Computed values

r²SCAN run on SrLaPd2Ge4 [Amm2] finished: occupation n_5d per La atom = 2.1, centroid of the occupied La 5d PDOS (EF = 0) = -2.45 eV, occupation n_4f per La atom = 0.2, centroid of the occupied La 4f PDOS (EF = 0) = -1.73 eV, occupation n_4d per Pd atom = 9.2, centroid of the occupied Pd 4d PDOS (EF = 0) = -3.74 eV
r²SCAN run on Pd6SiSb2 [P-62m] finished: occupation n_4d per Pd atom = 9.3, centroid of the occupied Pd 4d PDOS (EF = 0) = -3.69 eV, occupation n_3p per Si atom = 2.7, centroid of the occupied Si 3p PDOS (EF = 0) = -5.12 eV, occupation n_5s per Sb atom = 1.6, centroid of the occupied Sb 5s PDOS (EF = 0) = -10.25 eV
r²SCAN run on Mg3ZnGa2 [Ibam] finished: occupation n_3d per Zn atom = 10, centroid of the occupied Zn 3d PDOS (EF = 0) = -7.64 eV, occupation n_4s per Ga atom = 1.7, centroid of the occupied Ga 4s PDOS (EF = 0) = -6.33 eV, occupation n_4p per Ga atom = 3.5, centroid of the occupied Ga 4p PDOS (EF = 0) = -2.40 eV
r²SCAN run on Cr3MnNi12 [P4/mmm] finished: occupation n_3d per Cr atom = 5.1, centroid of the occupied Cr 3d PDOS (EF = 0) = -2.24 eV, occupation n_3d per Mn atom = 5.7, centroid of the occupied Mn 3d PDOS (EF = 0) = -2.63 eV, occupation n_3d per Ni atom = 8.8, centroid of the occupied Ni 3d PDOS (EF = 0) = -2.17 eV
r²SCAN run on La3Ni9Si2 [Immm] finished: occupation n_5d per La atom = 2.3, centroid of the occupied La 5d PDOS (EF = 0) = -2.69 eV, occupation n_4f per La atom = 0.2, centroid of the occupied La 4f PDOS (EF = 0) = -1.86 eV, occupation n_3d per Ni atom = 8.9, centroid of the occupied Ni 3d PDOS (EF = 0) = -1.98 eV
r²SCAN run on La2(HPO3)3 [Pnma] finished: occupation n_3p per P atom = 1.4, mean energy of the filled phosphorus 3p states measured from the valence band edge = -4.82 eV, occupation n_2p per O atom = 4.9, mean energy of the filled oxygen 2p states measured from the valence band edge = -2.21 eV
r²SCAN run on Cs4RbU3O12 [Im-3m] finished: occupation n_5f per U atom = 2.6, centroid of the occupied U 5f PDOS (EF = 0) = -1.86 eV, occupation n_2p per O atom = 4.6, centroid of the occupied O 2p PDOS (EF = 0) = -2.02 eV
r²SCAN run on Hf6CrBi2 [P-62m] finished: occupation n_6p per Bi atom = 3.6, centroid of the occupied Bi 6p PDOS (EF = 0) = -3.84 eV
r²SCAN run on WPdPt4 [Pmmm] finished: occupation n_5d per W atom = 4.8, centroid of the occupied W 5d PDOS (EF = 0) = -3.64 eV, occupation n_4d per Pd atom = 9.3, centroid of the occupied Pd 4d PDOS (EF = 0) = -2.75 eV, occupation n_5d per Pt atom = 8.9, centroid of the occupied Pt 5d PDOS (EF = 0) = -3.66 eV
r²SCAN+rVV10 run on Cs2Rb2CdAs2 [R-3m] finished: occupation n_5p per Cs atom = 6.0, mean energy of the filled cesium 5p states measured from the valence band edge = -9.41 eV, occupation n_4p per Rb atom = 6.0, mean energy of the filled rubidium 4p states measured from the valence band edge = -12.14 eV, occupation n_4d per Cd atom = 9.9, mean energy of the filled cadmium 4d states measured from the valence band edge = -8.52 eV
r²SCAN run on Sr2Au4In3Ga [P-4m2] finished: occupation n_4s per Ga atom = 1.4, centroid of the occupied Ga 4s PDOS (EF = 0) = -6.01 eV, occupation n_4p per Ga atom = 2.4, centroid of the occupied Ga 4p PDOS (EF = 0) = -2.82 eV
r²SCAN run on MgZr3PdPt2In2 [Amm2] finished: occupation n_5s per In atom = 1.2, centroid of the occupied In 5s PDOS (EF = 0) = -6.29 eV, occupation n_5p per In atom = 2.5, centroid of the occupied In 5p PDOS (EF = 0) = -2.88 eV